Computed values

titanium disilicide (space group Fddd), self-supporting film (orientation (010), thickness 1.24 nm), with a the shortest axis and c the longest, 18 atomic layers, both faces Si-terminated and cut 0.72 Å above the next Ti layer, with 4.9 F atoms/nm² adsorbed in an ordered layer on the top face, 300 K, current along [100], by projection on atomic spheres; r2SCAN; layer-resolved ballistic conductance fraction (layer 12 from the top, Si plane) 1.7 %; layer-resolved ballistic conductance fraction (layer 13 from the top, Si plane) 1.5 %; layer-resolved ballistic conductance fraction (layer 14 from the top, Ti plane) 14.0 %; layer-resolved ballistic conductance fraction (layer 15 from the top, Si plane) 1.6 %; layer-resolved ballistic conductance fraction (layer 16 from the top, Si plane) 1.8 %; layer-resolved ballistic conductance fraction (layer 17 from the top, Ti plane) 19.9 %